Computed values

Sr2ZnCd3Sn2Si2 (C2); HSE06 hybrid DFT; E_form: -0.26 eV per atom
VSn₃S₅Se₃ (Pm); r²SCAN+rVV10; volume: 23.2 Å^3/atom